Computed values

HSE06 on r²SCAN geometries gives an O atom (bonded to 3 In and 1 Ga at 1.82 to 2.52 Å) in non-crystalline In–Ga–Zn oxide with [In]:[Ga]:[Zn] = 3:2:1 (defect-free, melt-quenched sample 4) (remark: such values missed their lab check; a learned potential made the glass) a NQCC C_Q for ¹⁷O of 3.72 MHz.